First-principles data

tetragonal MgCdSn₂P₄ [I4̄] by HSE06 → density ρ 4.102 g/cm³, average nearest-neighbor distance ⟨dNN⟩ 2.527 Å, cell length a 5.915 Å, c 11.52 Å, average nearest-neighbor distance around Cd (CN = 4) 2.583 Å, average nearest-neighbor distance around Mg (CN = 4) 2.544 Å
GdTaSbO [P4/nmm] by PBEsol → density ρ 10.23 g/cm³, average nearest-neighbor distance ⟨dNN⟩ 2.552 Å, cell length a 3.987 Å, c 9.724 Å, average of the 4 shortest interatomic distances from the Gd site 2.277 Å
tetragonal ScZrCu₆ [P4/mmm] by r²SCAN → density ρ 7.372 g/cm³, average nearest-neighbor distance ⟨dNN⟩ 2.729 Å, cell length a 5.519 Å, c 3.827 Å, average of the 12 shortest interatomic distances from the Cu site 2.742 Å
Ag2ZnSiSTe3 [Cm] by HSE06 → density ρ 5.435 g/cm³, average nearest-neighbor distance ⟨dNN⟩ 2.434 Å, cell length a 8.232 Å, lattice parameter b 8.457 Å, c 7.529 Å, lattice angle β of the conventional cell 122.4 °
tetragonal In₂GaAsBi₂ [I4̄m2] by r²SCAN → density ρ 6.671 g/cm³, average nearest-neighbor distance ⟨dNN⟩ 2.722 Å, cell length a 4.522 Å, c 19.29 Å, average of the 4 shortest interatomic distances from the Bi site 2.817 Å
orthorhombic InGaTeS₂ [Cmc2₁] by r2SCAN+D3(BJ) → density ρ 4.910 g/cm³, average nearest-neighbor distance ⟨dNN⟩ 2.395 Å, cell length a 4.015 Å, lattice parameter b 20.09 Å, c 6.309 Å, average nearest-neighbor distance around Te (CN = 2) 2.607 Å
ScTiNO2 [I212121] by r²SCAN → density ρ 4.290 g/cm³, average nearest-neighbor distance ⟨dNN⟩ 1.993 Å, cell length a 5.210 Å, lattice parameter b 5.421 Å, c 7.611 Å, average of the 5 shortest interatomic distances from the Sc site 2.153 Å
Mg3PtZn2 [P4/mmm] by r²SCAN → density ρ 6.616 g/cm³, average nearest-neighbor distance ⟨dNN⟩ 2.770 Å, cell length a 3.288 Å, c 9.256 Å, average of the 14 shortest interatomic distances from the Zn site 3.002 Å